Calculated properties

SnCa3H2 [Cmcm, orthorhombic]
functional: r2SCAN
Ca a-axis RMS displacement at 298 K: 0.124 Å
rms displacement of Ca along the b axis at 298 K: 0.131 Å
298 K rms displacement ⟨u_c²⟩^(1/2) of calcium atoms: 0.104 Å
Sn a-axis RMS displacement at 298 K: 0.119 Å
rms displacement of Sn along the b axis at 298 K: 0.119 Å
298 K rms displacement ⟨u_c²⟩^(1/2) of tin atoms: 0.088 Å

rock-salt potassium chloride, n-type conduction
functional: HSE06 + spin-orbit coupling
thermoelectric power (TEP) at 300 K with doping of 1e+18 per cubic centimetre: -388 μV/K
thermoelectric power (TEP) at 300 K with doping of 1e+19 per cubic centimetre: -199 μV/K
thermoelectric power (TEP) at 300 K with doping of 1e+20 per cubic centimetre: -61 μV/K

SrHfSi3O9 [P-6c2], holes
functional: r2SCAN + spin-orbit coupling
peak thermoelectric power factor per relaxation time at 300 K: 13 ×10¹⁰ W/(m K² s)
peak thermoelectric power factor per relaxation time at 600 K: 23 ×10¹⁰ W/(m K² s)
peak thermoelectric power factor per relaxation time at 900 K: 27 ×10¹⁰ W/(m K² s)

K3B12H12Br [R-3m, rhombohedral], n-type conduction
functional: HSE06 + spin-orbit coupling
thermoelectric power (TEP) at 300 K with doping of 1e+18 per cubic centimetre: -389 μV/K
thermoelectric power (TEP) at 300 K with doping of 1e+19 per cubic centimetre: -199 μV/K
thermoelectric power (TEP) at 300 K with doping of 1e+20 per cubic centimetre: -61 μV/K